Simulation summary

Task: estimate the HSE06 on r²SCAN geometries result for a Ga atom (neighbours O at 1.84, 1.84 and 2.02 Å; nearest metal Zn at 2.78 Å; 2.04 Å from the defect) with the most spin in its sphere at an O vacancy (charge +1; the missing O was bonded to 1 In, 1 Ga and 2 Zn; nearest metals Zn at 1.9 Å, Ga at 2.0 Å, In at 2.5 Å, Zn at 2.9 Å and Ga at 3.7 Å) in amorphous InGaZnO4 quenched at 3 K/ps (remark: not checked against measurements; a learned potential made the glass; this method's Ga and In couplings were 30 to 70% too small in two measured radicals; the isotropic part lacks core polarization; this form is never the stable one in HSE06).
Answer: isotropic hyperfine coupling a_iso of gallium-69 3172 MHz, principal ⁶⁹Ga hyperfine coupling constant of smallest magnitude 3093 MHz, intermediate-magnitude ⁶⁹Ga A-tensor principal component 3095 MHz and gallium-69 principal hyperfine parameter A of largest magnitude 3327 MHz

Q: What does LAK on r²SCAN geometries give for a Ga atom (neighbours O at 1.87, 1.89, 1.92, 1.94 and 2.06 Å; nearest metal Ga at 2.89 Å; 4.52 Å from the defect) at an O vacancy (charge +1; the missing O was bonded to 2 Ga; nearest metals Ga at 1.9 Å, Ga at 2.9 Å, Ga at 3.1 Å, Ga at 3.4 Å and Ga at 3.5 Å) in amorphous Ga2O3 (remark: not checked against measurements; a learned potential made the glass; the isotropic part lacks core polarization; this form is never the stable one in HSE06)?
A: The isotropic hyperfine coupling a_iso of gallium-69 is 32.4 MHz, the principal ⁶⁹Ga hyperfine coupling constant of smallest magnitude is 31.1 MHz, the intermediate-magnitude ⁶⁹Ga A-tensor principal component is 31.5 MHz and the gallium-69 principal hyperfine parameter A of largest magnitude is 34.4 MHz.